- indium monosulfide, ultrathin sheet: PBEsol+D3(BJ) computed VBM–CBM gap 1.80 eV
- ordered Al0.5Ga0.5As (P3m1), 3 + 3 superlattice: PBE+D3 CBM effective mass 0.10 m₀
- AuSn2Sb2 (Aea2), 1 + 1 superlattice: PBE (remark: doubtful) density of electronic states g(E) within roughly 0.4 eV on either side of the Fermi level 0.485 states/eV per atom
- InGaSeTe, sheet, two layers, parallel, Se over a hollow: rev-vdW-DF2 (remark: doubtful) ionization potential (IP) 4.94 eV
- HfTiCN (P-6m2), 2 + 2 superlattice: RPBE computed VBM–CBM gap 0.00 eV
- germanium carbide, ultrathin sheet, two layers, parallel, C over C: HSE06 ionization potential (IP) 5.10 eV
- BaSrO4 (Pmmn), 2 + 2 superlattice: PBE ΔHf -1.87 eV/atom
- ordered Zn0.25Cd0.25Hg0.5S (Pm), 2 + 2 superlattice: PW91 ΔHf -0.54 eV/atom
- Fe2CoNiB4 (Pm), 2 + 2 superlattice: PBE mean nearest-neighbour (NN) distance of cobalt for a coordination number of 7 2.118 Å, mean nearest-neighbour (NN) distance of nickel for a coordination number of 7 2.156 Å
- ordered BaTe0.5Se0.5 (P4/mmm), 1 + 1 superlattice: CHGNet 0.3.0 (machine-learned potential) cell volume per atom 40.9 Å^3/atom
- tin dioxide, ultrathin sheet, two layers, turned 180°, O over O: PBEsol ionization potential (IP) 8.31 eV
- Y2AlGaN4 (P3m1), 1 + 1 superlattice: PBEsol ΔHf -1.09 eV/atom